Simulation summary

Formula; Case; Method; Remark; Log10 of the forward rate constant in s⁻¹ (200 °C); Log10 of the forward rate constant in s⁻¹ (300 °C); Log10 of the forward rate constant in s⁻¹ (400 °C)
Ir(cyclo[CCHCHCHCH])(cod)* dissociation on Ir(100) (yielding Ir(cod)* + cyclo[CCHCHCHCH]*); cod: 1,5-cyclooctadiene; harmonic transition-state theory on RPBE//rev-vdW-DF2; "an adsorbate's ring lies on the surface, and has nearly left its metal; only an estimate, as no saddle converged"; 10.0; 10.5; 10.8
reaction Rh(cod)(Cp)* → Rh(cyclo[CH2CH2CHCHCH2CHCHCH])(Cp)* + H* on Rh(211) precovered with 7.3 CO per nm²; 1.78 nm² cell, cod: 1,5-cyclooctadiene; harmonic transition-state theory on optB88-vdW//rev-vdW-DF2; "the same calculation in rev-vdW-DF2 missed its lab check on clean surfaces' barriers; an adsorbate's ring lies on the surface, and has nearly left its metal; the barrier may be far too high, as the path may not begin at the reactant's lowest pose; may be too fast, as any rise to the separated fragments isn't counted"; 2.4; 4.2; 5.4